Computed values

[PBE0] c-BP: calculated largest eigenvalue gap in the neighborhood of the Fermi level = 2.682 eV, calculated ε(lowest unoccupied) − ε(highest occupied) = 2.682 eV [experiment: band gap = 2.02 eV (zinc blende, single crystal, 298 K, indirect, photo-emf at Au contact)]